Simulation summary

A Be-for-Si substitution in 4H-carborundum in P6_3mc, #186 (4H polytype, charge 0, spin 1, on the hexagonal site of Si, about Cs symmetry, nucleus: Be with 3 C at 1.77 to 2.06 Å, part of the defect, 2.06 Å from the atom with the most spin) was studied in r2SCAN on HSE06 geometries, where its isotropic ⁹Be hyperfine coupling a equals 4.29 MHz, its axial ⁹Be hyperfine coupling b (A∥ = a + 2b) equals 0.69 MHz, its quadrupole coupling eQVzz/h of ⁹Be equals -1.22 MHz and its net spin on the atom (in its Voronoi cell) equals 0.100 electrons. Within HSE06, a pair made of a substitutional Be impurity and a substitutional Be impurity in cubic diamond (carbon) (charge 0, spin 1, about C3v symmetry, nucleus: Be with 6 C at 1.60 to 2.04 Å and 1 Be at 1.86 Å, part of the defect, 3.12 Å from the atom with the most spin) is found to have an isotropic ⁹Be hyperfine coupling a of 0.35 MHz, an axial ⁹Be hyperfine coupling b (A∥ = a + 2b) of 0.50 MHz, a quadrupole coupling eQVzz/h of ⁹Be of 2.36 MHz, a field-gradient asymmetry η of 0.00, a net spin on the atom (in its Voronoi cell) of 0.043 electrons and a net s spin on the atom (in its PAW sphere) of 0.001 electrons.